Calculated properties

| Compound | Space group | Method | Result |
|---|---|---|---|
| (AsBr₃)(BrCl)₃ | R3, no. 146 | rev-vdW-DF2 | atomic volume 32 Å^3/atom |
| Yb2InGe2 | P4/mbm | PBEsol, quasi-harmonic to first order | mean linear thermal expansivity at 300 K calculated with the PBEsol functional 18.0 10⁻⁶/K; thermodynamic Gruneisen parameter γth from PBEsol at T = 300 K 1.76; PBEsol thermal pressure coefficient at 300 K 3.33 MPa/K |
| Li₃Cu₂P₂ | P4̄m2, no. 115 | DFT-r2SCAN | minimum principal-axis plasma energy ħω_p,min 4.38 eV; solar absorption efficiency of a flat surface 50 %; plasmonic figure of merit −ε′/ε″ at 633 nm 0.00; reflectance R at λ = 633 nm 3 %; visible light transmittance of a film 10 nm thick 92 %; polarised reflectance contrast ΔR at 633 nm 0 points |
| Y₃Sc₃ReTe₂ | P6̄2m, no. 189 | DFT-PBE | formation energy -0.7 eV atom⁻¹ |
| PbBrF | P4/nmm, no. 129 | DFT-HSE06 | theoretical minimum vertical gap between the valence and conduction bands 3.59 eV; density 7.32 g/cm3; ΔE vs. competing phases -20 meV/atom |
| MgAl₂Se₄ | R3̄m, no. 166 | r2SCAN+rVV10 | atomic volume 24 Å^3/atom |
| K₂Cd₂SnP | Pmma, no. 51 | DFT-r2SCAN | largest local moment 0.21 μB; magnetisation μ0M 0.00 T; absolute value of the spin polarization at EF 0.0 %; energy change from FM to the most stable non-FM ordering -10 meV per magnetic atom |
| KZnScTe3 | Cmcm | DFT-r2SCAN | atomic volume 31 Å^3/atom |